First-principles data

Formula & Space group & Method & Incompressibility [GPa] \\
\hline
InGaSe2 & R3m, rhombohedral & PET-OMAD-S+D3(BJ) (machine-learned potential) & 36 \\
WSiC2 & P3m1 & PET-OMat-S (machine-learned potential) & 220 \\